Calculated properties

With DFT-r2SCAN, we obtain for Mg3SbBr3 [Pm-3m] an ion-clamped dielectric constant (r²SCAN) of 5.17.

With DFT-r2SCAN, we obtain for Fe8Sn [R-3, rhombohedral] an E_form of 0.02 eV/atom.

With a study of an altermagnet's splitting in HSE06 (with r²SCAN's k-mesh correction), we obtain for Mn2Cu2AsP [C222] (remark: from a coarse k-mesh) a HSE06 mean altermagnetic band splitting of 0.173 eV.

With r²SCAN+rVV10, we obtain for CaAl2Se4 [Cccm, orthorhombic] a G of 23 GPa and a Young's modulus (Y) of 58 GPa.